First-principles data

WCs$_2$F$_6$ in P-3m1; r2SCAN+U; crystallographic density D$_x$: 5.43 g/cm³; energy relative to the most stable decomposition products: -58 meV atom⁻¹